{"compound": "CeCaNaF6", "space_group": "P3", "method": "r²SCAN+U shifted to the HSE06 gap", "no(589 nm)": 1.49, "refractive index nc at 589 nm": 1.50}